First-principles data

compound; symmetry; observed; functional; remark; result
cobalt disilicide (111)–tin diselenide monolayer interface; -; -; r2SCAN+rVV10 with HSE06 band edges; this method failed a lab check: a barrier's change between two contacts, against spectra; "electron barrier 0.00672 eV; hole barrier 1.43 eV"
wurtzite ZnO; P63mc; formation enthalpy = -348.28 kJ/mol (298.15 K); r²SCAN; -; formation energy -1.64 eV per atom
CrGe2; I4/mmm; -; r²SCAN; -; net magnetic moment 0.00 μB per atom
P-3m1 BaMg2Sb2(0001) on I4/mcm TlSe(100); -; -; r2SCAN+rVV10; -; "work of separation 0.578 J/m²; shortest distance across 2.54 Å; interface dipole -1.03 eV"
P63/mcm Ta5N6(10-12)/P-6m2 tungsten carbide (11-20) interface; -; -; r2SCAN+rVV10; -; "work of separation 3.45 J/m²; shortest distance across 2.09 Å; contact potential -1.36 eV"
calcium iodide/platinum ditelluride heterobilayer; -; -; r2SCAN+rVV10 with HSE06 band edges; this method failed a lab check: barrier for holes; hole barrier from the lower sheet into the upper 2.56 eV
P63/mmc titanium silicon carbide (0001)/P21/c lanthanum oxyorthosilicate (010) interface; -; -; r2SCAN+rVV10; this method failed a lab check: work of separation; work of separation 1.42 J/m²
Im-3m chromium(111)/P4/mbm yttrium tetraboride (100) interface; -; -; r2SCAN+rVV10; -; "work of separation 3.39 J/m²; shortest distance across 2.10 Å; contact potential -0.115 eV"
P3121 selenium(10-10)/F-43m indium phosphide (111)A interface, fit 2; -; -; r2SCAN+rVV10; -; "work of separation 0.883 J/m²; shortest distance across 2.22 Å; interface dipole -0.0616 eV"
Pbam PbZrO3(001) on I-4 ZnAl2Te4(100); -; -; r2SCAN+rVV10; -; "work of separation 0.265 J/m²; shortest distance across 2.83 Å; interface dipole 0.0700 eV"
P63/mmc WB2(10-12) on P4/nmm NaMgAs(001); -; -; r2SCAN+rVV10; this method failed a lab check: work of separation; work of separation 0.842 J/m²
Fddd silver selenate (001)/Fd-3m silicon(111) interface; -; -; r2SCAN+rVV10 with HSE06 band edges; -; "valence offset (film less substrate) -1.21 eV; conduction offset (film less substrate) -0.289 eV"
Fm-3m platinum(110)/I-42d zinc germanium phosphide (110) interface; -; -; r2SCAN+rVV10; this method failed a lab check: work of separation; work of separation 3.13 J/m²
Fd-3m NdMg2(110) on Immm K2PtS2(011); -; -; r2SCAN+rVV10; -; "shortest distance across 2.70 Å; interface dipole 1.58 eV"
P4/mmm titanium aluminide (001)/Fm-3m calcium selenide (100) interface; -; -; r2SCAN+rVV10; this method failed a lab check: work of separation; work of separation 1.33 J/m²
R32 nickel subsulfide (10-11) contact on Fdd2 Sr3P4(100), fit 3; -; -; r2SCAN+rVV10 with HSE06 band edges; this method failed a lab check: a barrier's change between two metals on one substrate; "electron barrier 0.367 eV; hole barrier 1.13 eV"
Fm-3m rubidium hexachlorotellurate (110)/P63mc cadmium sulfide (11-20) interface; -; -; r2SCAN+rVV10 with HSE06 band edges; -; "valence offset (film less substrate) -1.27 eV; conduction offset (film less substrate) -0.385 eV"
Cc gallium(III) selenide (010)/P4mm barium titanate (110) interface; -; -; r2SCAN+rVV10; -; "work of separation 1.01 J/m²; shortest distance across 1.88 Å; interface dipole 1.55 eV"
BaCdPF; P4/nmm; -; r2SCAN+rVV10; -; "shear modulus 31 GPa; Young's modulus 79 GPa"
Fm-3m PtSn2(111) contact on F-43m gallium arsenide (110), fit 3; -; -; r2SCAN+rVV10 with HSE06 band edges; this method failed a lab check: a barrier's change between two metals on one substrate; "electron barrier 0.911 eV; hole barrier 0.395 eV"
film of titanium on cadmium sulfide (000-1); -; Ti on CdS: Schottky barrier for electrons = 0.84 eV (300 K); r2SCAN with HSE06 band edges; "this method failed a lab check: a barrier's change between two contacts on one III–V crystal; this method failed a lab check: a barrier's change between two nitrides or other such compounds on Si or Ge"; "electron barrier 0.163 eV; hole barrier 2.00 eV"
GaSb0.5P0.5/Ga0.9375Al0.0625P, pseudomorphic on GaP0.75Sb0.25(001); -; -; HSE06 with spin–orbit coupling; -; "electron barrier from the first layer into the second -0.218 eV; hole barrier from the first layer into the second 0.818 eV; theoretical first layer's gap 1.15 eV; theoretical second layer's gap 1.75 eV"
palladium(111) on top of zinc metatitanate (10−14); -; -; r2SCAN+rVV10; -; spacing 1.47 Å
Fm-3m Al(100) on Cmc21 Y3GaO6(110); -; -; r2SCAN+rVV10 with HSE06 band edges; this method failed a lab check: a barrier's change between two metals on one substrate; "electron barrier 1.22 eV; hole barrier 4.22 eV"